{"compound": "Zn3Ru4Nb2", "space_group": "P-3m1, #164", "method": "DFT (r2SCAN)", "reflectivity (450 nm) [%]": 62, "reflectivity (550 nm) [%]": 59, "reflectivity (633 nm) [%]": 60, "reflectivity (650 nm) [%]": 60}
{"compound": "Ga2Y3", "space_group": "P4/mbm, #127", "method": "DFT (r2SCAN)", "reflectivity (450 nm) [%]": 35, "reflectivity (550 nm) [%]": 50, "reflectivity (633 nm) [%]": 60, "reflectivity (650 nm) [%]": 61}
{"compound": "Mg2Co", "space_group": "I4/mcm", "method": "DFT (r2SCAN)", "reflectivity (450 nm) [%]": 54, "reflectivity (550 nm) [%]": 55, "reflectivity (633 nm) [%]": 52, "reflectivity (650 nm) [%]": 51}
{"compound": "BaCuSn2", "space_group": "Cmcm", "method": "DFT (r2SCAN)", "reflectivity (450 nm) [%]": 43, "reflectivity (550 nm) [%]": 48, "reflectivity (633 nm) [%]": 49, "reflectivity (650 nm) [%]": 49}
{"compound": "Ga3Au4", "space_group": "I4/mmm, #139", "method": "DFT (r2SCAN)", "reflectivity (450 nm) [%]": 67, "reflectivity (550 nm) [%]": 68, "reflectivity (633 nm) [%]": 73, "reflectivity (650 nm) [%]": 73}
{"compound": "Ba2Pt4AuIn3", "space_group": "P-4m2", "method": "DFT (r2SCAN)", "reflectivity (450 nm) [%]": 48, "reflectivity (550 nm) [%]": 49, "reflectivity (633 nm) [%]": 56, "reflectivity (650 nm) [%]": 57}
{"compound": "ScTe4", "space_group": "P4/mcc, #124", "method": "r2SCAN+rVV10", "reflectivity (450 nm) [%]": 46, "reflectivity (550 nm) [%]": 46, "reflectivity (633 nm) [%]": 42, "reflectivity (650 nm) [%]": 42}
{"compound": "Cu6MgGe2", "space_group": "P4/mmm, #123", "method": "DFT (r2SCAN)", "reflectivity (450 nm) [%]": 56, "reflectivity (550 nm) [%]": 57, "reflectivity (633 nm) [%]": 59, "reflectivity (650 nm) [%]": 60}
{"compound": "BiSnAu2", "space_group": "R3m, #160", "method": "r2SCAN+rVV10", "reflectivity (450 nm) [%]": 75, "reflectivity (550 nm) [%]": 78, "reflectivity (633 nm) [%]": 77, "reflectivity (650 nm) [%]": 77}
{"compound": "AlAg5", "space_group": "Cm, #8", "method": "DFT (r2SCAN)", "reflectivity (450 nm) [%]": 72, "reflectivity (550 nm) [%]": 83, "reflectivity (633 nm) [%]": 84, "reflectivity (650 nm) [%]": 84}
{"compound": "RhPtTe6", "space_group": "R-3, #148", "method": "r2SCAN+rVV10", "reflectivity (450 nm) [%]": 64, "reflectivity (550 nm) [%]": 64, "reflectivity (633 nm) [%]": 62, "reflectivity (650 nm) [%]": 62}
{"compound": "InZn2Pd8", "space_group": "C2/m, #12", "method": "DFT (r2SCAN)", "reflectivity (450 nm) [%]": 55, "reflectivity (550 nm) [%]": 60, "reflectivity (633 nm) [%]": 63, "reflectivity (650 nm) [%]": 64}
{"compound": "Ni15NbSi4", "space_group": "P4/mmm, #123", "method": "DFT (r2SCAN)", "reflectivity (450 nm) [%]": 58, "reflectivity (550 nm) [%]": 64, "reflectivity (633 nm) [%]": 66, "reflectivity (650 nm) [%]": 67}
{"compound": "RhNbTe5", "space_group": "Cmcm, #63", "method": "r2SCAN+rVV10", "reflectivity (450 nm) [%]": 43, "reflectivity (550 nm) [%]": 42, "reflectivity (633 nm) [%]": 42, "reflectivity (650 nm) [%]": 42}
{"compound": "Ti3NbGa2N2", "space_group": "P3m1", "method": "DFT (r2SCAN)", "reflectivity (450 nm) [%]": 52, "reflectivity (550 nm) [%]": 56, "reflectivity (633 nm) [%]": 51, "reflectivity (650 nm) [%]": 51}
{"compound": "Mo2As3", "space_group": "C2/m, #12", "method": "DFT (r2SCAN)", "reflectivity (450 nm) [%]": 46, "reflectivity (550 nm) [%]": 44, "reflectivity (633 nm) [%]": 45, "reflectivity (650 nm) [%]": 45}
{"compound": "BaMgAgSn2", "space_group": "I-4m2", "method": "DFT (r2SCAN)", "reflectivity (450 nm) [%]": 45, "reflectivity (550 nm) [%]": 46, "reflectivity (633 nm) [%]": 45, "reflectivity (650 nm) [%]": 44}
{"compound": "Ag6Zn6Ga", "space_group": "P6/mmm", "method": "DFT (r2SCAN)", "reflectivity (450 nm) [%]": 75, "reflectivity (550 nm) [%]": 73, "reflectivity (633 nm) [%]": 78, "reflectivity (650 nm) [%]": 78}
{"compound": "BiY6Te5", "space_group": "C2/m, #12", "method": "r2SCAN+rVV10", "reflectivity (450 nm) [%]": 25, "reflectivity (550 nm) [%]": 16, "reflectivity (633 nm) [%]": 17, "reflectivity (650 nm) [%]": 20}
{"compound": "La4GeBiS2", "space_group": "P2/m", "method": "r2SCAN+rVV10", "reflectivity (450 nm) [%]": 33, "reflectivity (550 nm) [%]": 31, "reflectivity (633 nm) [%]": 29, "reflectivity (650 nm) [%]": 29}
{"compound": "tetragonal Mn3Ge", "space_group": "I4/mmm, #139", "method": "DFT (r2SCAN)", "reflectivity (450 nm) [%]": 49, "reflectivity (550 nm) [%]": 52, "reflectivity (633 nm) [%]": 54, "reflectivity (650 nm) [%]": 54}
{"compound": "Bi3Y8Te4Se", "space_group": "R-3m, #166", "method": "r2SCAN+rVV10", "reflectivity (450 nm) [%]": 30, "reflectivity (550 nm) [%]": 30, "reflectivity (633 nm) [%]": 26, "reflectivity (650 nm) [%]": 25}
{"compound": "InYTe2", "space_group": "R-3m, #166", "method": "r2SCAN+rVV10", "reflectivity (450 nm) [%]": 48, "reflectivity (550 nm) [%]": 39, "reflectivity (633 nm) [%]": 36, "reflectivity (650 nm) [%]": 36}
{"compound": "zeta-V4C3", "method": "DFT (r2SCAN)", "reflectivity (450 nm) [%]": 49, "reflectivity (550 nm) [%]": 57, "reflectivity (633 nm) [%]": 59, "reflectivity (650 nm) [%]": 59}
{"compound": "ScMgGe2", "space_group": "P4/mmm", "method": "DFT (r2SCAN)", "reflectivity (450 nm) [%]": 58, "reflectivity (550 nm) [%]": 63, "reflectivity (633 nm) [%]": 66, "reflectivity (650 nm) [%]": 67}
{"compound": "MgRu2Al3", "space_group": "P4/mmm", "method": "DFT (r2SCAN)", "reflectivity (450 nm) [%]": 45, "reflectivity (550 nm) [%]": 48, "reflectivity (633 nm) [%]": 47, "reflectivity (650 nm) [%]": 47}
{"compound": "Al4Y5Ca", "space_group": "P4/mmm, #123", "method": "DFT (r2SCAN)", "reflectivity (450 nm) [%]": 57, "reflectivity (550 nm) [%]": 59, "reflectivity (633 nm) [%]": 59, "reflectivity (650 nm) [%]": 60}
{"compound": "La2Cu3AgAs4", "space_group": "P-4m2", "method": "DFT (r2SCAN)", "reflectivity (450 nm) [%]": 52, "reflectivity (550 nm) [%]": 50, "reflectivity (633 nm) [%]": 51, "reflectivity (650 nm) [%]": 50}
{"compound": "Ca3Ge5", "space_group": "P-62m, #189", "method": "DFT (r2SCAN)", "reflectivity (450 nm) [%]": 48, "reflectivity (550 nm) [%]": 48, "reflectivity (633 nm) [%]": 44, "reflectivity (650 nm) [%]": 44}
{"compound": "CaIr2Al9", "space_group": "I41/amd", "method": "DFT (r2SCAN)", "reflectivity (450 nm) [%]": 55, "reflectivity (550 nm) [%]": 58, "reflectivity (633 nm) [%]": 57, "reflectivity (650 nm) [%]": 57}
{"compound": "Y5Sb4Se", "space_group": "Immm", "method": "r2SCAN+rVV10", "reflectivity (450 nm) [%]": 37, "reflectivity (550 nm) [%]": 38, "reflectivity (633 nm) [%]": 37, "reflectivity (650 nm) [%]": 37}
{"compound": "CrMo5", "space_group": "Cmmm, #65", "method": "DFT (r2SCAN)", "reflectivity (450 nm) [%]": 58, "reflectivity (550 nm) [%]": 61, "reflectivity (633 nm) [%]": 59, "reflectivity (650 nm) [%]": 60}